r²SCAN+U gives CoCrWO₆ (P4₂nm) (at 300 K) a lattice thermal conductivity of 24 W/m-K, an isotopically pure lattice thermal conductivity of 24 W/m-K, a lattice thermal conductivity at a grain size of 100 nm of 11 W/m-K, a phonon thermal diffusivity of 8.3 mm²/s, an isochoric volumetric heat capacity of 2.93 MJ/(m³ K) and a heat-capacity-weighted mean anharmonic linewidth relative to frequency (%) of 0.84.
r2SCAN predicts that Fe 2p in CaFe₂Si₂ (I4/mmm) (reference: LaFePO, in space group 129) has a XPS binding energy referenced to EF of 707.13 eV, a core-level binding energy shift of 0.33 eV, an initial-state CLS of 0.50 eV and a relaxation contribution to the binding energy shift of -0.18 eV.
r2SCAN gives ScAuGe (F-43m) (at 300 K) a phonon frequency below which 50% of the heat is carried of 43 1/cm and a phonon frequency below which 90% of the heat is carried of 68 1/cm.
r2SCAN gives Al₅O₆(BO₃) (Cmc2₁) an Al a-axis RMS displacement at 298 K of 0.056 Å, a root-mean-square displacement of aluminum atoms along b at 298 K of 0.063 Å, an rms displacement of Al along c at 298 K of 0.064 Å, a B a-axis RMS displacement at 298 K of 0.059 Å, a root-mean-square displacement of boron atoms along b at 298 K of 0.070 Å and an rms displacement of B along c at 298 K of 0.069 Å.
r²SCAN+SOC gives electrons as charge carriers in CaSn(PO₄)₂ (C2/m) a Seebeck coefficient α for a doping density of 1e+18/cm³ at 600 K of -540 uV/K, a Seebeck coefficient α for a doping density of 1e+19/cm³ at 600 K of -343 uV/K, a Seebeck coefficient α for a doping density of 1e+20/cm³ at 600 K of -162 uV/K and a Seebeck coefficient α for a doping density of 1e+21/cm³ at 600 K of -59 uV/K.
HSE06+SOC predicts that Cu2ZrTeS2 (C2/m) has a Seebeck coefficient α at 300 K without doping of 490 uV/K, a Seebeck coefficient α at 600 K without doping of 277 uV/K and a Seebeck coefficient α at 900 K without doping of 209 uV/K.
HSE06+SOC gives electrons as charge carriers in Ca₅Nb₄O₁₅ (P3̄m1) a Seebeck coefficient α for a doping density of 1e+18/cm³ at 600 K of -749 uV/K, a Seebeck coefficient α for a doping density of 1e+19/cm³ at 600 K of -551 uV/K, a Seebeck coefficient α for a doping density of 1e+20/cm³ at 600 K of -357 uV/K and a Seebeck coefficient α for a doping density of 1e+21/cm³ at 600 K of -173 uV/K.
r²SCAN+rVV10 predicts that SrMn₂Sb₂ (P3̄m1) (at 300 K) has an a-axis lattice thermal conductivity of 6.8 W/m-K, a b-axis lattice thermal conductivity of 6.8 W/m-K and a κ_lat (c axis) of 6.1 W/m-K.